DFT results

[MACE-MPA-0 (machine-learned potential)] HfSnSiGeO8 (Imm2): ΔE_mix vs. Immm Sn2SiGeO8 and Immm Hf2SiGeO8 = 5.905 meV per atom
[PBE] ZrTi2N3 (I4/mmm): DOS within ~0.4 eV of E_F = 0.400 states/eV per atom
[LDA] L12 YPt3 (Pm-3m), neutral v_Pt center, 32-atom cell, Pt-rich (remark: doubtful: it includes the strain energy of another functional's geometry): energy of formation = 1.9 eV
[PBEsol] bct Sn (I4/mmm): calculated electronic band gap = 0.0 eV [lab value: Sn (α, Fd-3m): band gap 0.0 eV (300 K)]
[LDA] In4GaSbAs4 (Imm2): atomic volume = 28 Å3/atom
[SevenNet-l3i5+D3(BJ) (machine-learned potential)] BiSb3SeSTe4 (Cm): isotropic shear modulus μ (Hill approximation) = 16.26 GPa, VRH-averaged elastic modulus E = 42.50 GPa, maximum zone-centre vibrational frequency of the computational cell = 177.1 cm-1, ΔE_mix vs. P1 BiSb3Se2Te4 and P1 BiSb3S2Te4 = 3.691 meV per atom
[r2SCAN] hexagonal Na3Sb (P63/mmc), (10-10) face, 13.9 Å film (remark: doubtful: it includes the strain energy of another functional's geometry): γ_surf = 0.7 J/m2
[LDA] Ti, thin (10-10)-oriented layer, about 13 Å thick, with Nb for the outermost Ti: average nearest-neighbor distance ⟨d_NN⟩ = 2.664 Å, thickness t measured between outermost atomic centres = 11.32 Å, d_NN between a substituted site and the rest of the film = 2.802 Å
[vdW-DF] Mn8Ru4SiGe3 (P-43m) (remark: doubtful: the average over energy may be far from the value at the Fermi level itself, and can even change the other way): spin polarization near E_F = 79.27 %
[r²SCAN+rVV10] B6PN5 (P31m), neutral O_i center, 36-atom cell, from the pure elements: energy of formation = 3.5 eV
[PBEsol] hcp Cu (P63/mmc), (0001) surface, 4.1 Å film: DOS within ~0.2 eV of E_F = 0.351 states/eV per atom
[PET-OMAD-S (machine-learned potential)] Ge2Sn3Si3 (R3m): c44 = 26.12 GPa, maximum zone-centre vibrational frequency of the computational cell = 366.0 cm-1